HSE06 gives trigonal GaSiCN (No. 156) a calculated VBM–CBM gap of 4.17 eV.

LDA predicts that scheelite calcium tungstate has a calculated VBM–CBM gap of 3.99 eV.

r²SCAN gives tetragonal ZrMo<sub>2</sub>N (zirconium molybdenum nitride) (No. 129) a calculated VBM–CBM gap of 0.00 eV.

HISS+SOC predicts that monoclinic NaPSe<sub>3</sub> (No. 12) has a calculated VBM–CBM gap of 2.51 eV.

HSE06 predicts that hexagonal CaZnGe (calcium zinc germanide) (No. 186) (under 0.5 GPa) (remark: doubtful: it relaxed to a cell whose proportions differ from the given one's by over 8%) has a calculated VBM–CBM gap of 0.00 eV.

TASK predicts that trigonal Hf<sub>2</sub>PtS<sub>5</sub>Se (No. 156) (-1% axial strain in the [1-100] direction) has a calculated VBM–CBM gap of 1.18 eV.

LDA gives trigonal CdMg<sub>5</sub>S<sub>5</sub>Se (No. 156) a calculated VBM–CBM gap of 2.26 eV.

HSE06 predicts that tetragonal CuGa<sub>3</sub>As<sub>2</sub>Te<sub>2</sub> (No. 115) has a calculated VBM–CBM gap of 0.95 eV.